First-principles data

## amorphous Si$_{3}$N$_{4}$ surface with 4.3 NH$_{2}$ nm⁻² and 4.3 NH nm⁻², reaction N-H* + Mo(NMe2)4 → N-Mo(NMe2)3* + HNMe2 (Mo(NMe2)4 = tetrakis(dimethylamido)molybdenum) at a full inhibitor layer of acetylacetone (enol) (bound by Hacac + NH2* → C5H7O2* + NH3; 3.4 per nm²), at a gas pressure of 10 Pa, in a 1.16 nm² simulation cell
transition-state theory on rev-vdW-DF2//r2SCAN+rVV10 results
remark: not checked against measurements; from a constrained structure, not a true saddle; its edge-sharing tetrahedra may be unusually reactive; its electronic state is in doubt; one patch of a glass that a learned potential made; the final products' energy is unknown; the slab has a lower form; with estimated vibrations
log10 of the net rate per site in s⁻¹, ignoring competing reactions (150 °C): -80.8
log10 of the net rate per site in s⁻¹, ignoring competing reactions (250 °C): -65.9
log10 of the net rate per site in s⁻¹, ignoring competing reactions (350 °C): -55.7

## gaseous Sn(allyl)2, name: bis(allyl)tin
ωB97X-D3(BJ) results
Hirshfeld charge on the Sn atom: 0.24 e
least positive Hirshfeld charge on one allyl ligand: -0.18 e
most positive Hirshfeld charge on one allyl ligand: -0.06 e

## amorphous SiO$_{2}$ surface with an OH density of 4.1 nm⁻², reaction MoF6 → MoF5* + F* at a full inhibitor layer of ethanol (bound by EtOH + OH* → C2H5O* + H2O; 3.4 per nm²), surface cell area 1.45 nm²
optB88-vdW//r2SCAN+rVV10 results
remark: not checked against measurements; one patch of a glass that a learned potential made; the slab has a lower form
transition-state energy (relative to the separated reactants): 0.36 eV
activation barrier (from the adsorbed state): 0.86 eV
reaction energy (from the separated reactants to the adsorbed products): -0.14 eV

## gas-phase reaction Ti(NHEt)(NMe2)3 → Ti(NH2)(NMe2)3 + C2H4
transition-state theory on ωB97M-V//PBE0-D3(BJ) results
remark: not checked against measurements
log10 of the high-pressure rate constant in s⁻¹ (200 °C): -17.4
log10 of the high-pressure rate constant in s⁻¹ (300 °C): -12.1
log10 of the high-pressure rate constant in s⁻¹ (400 °C): -8.3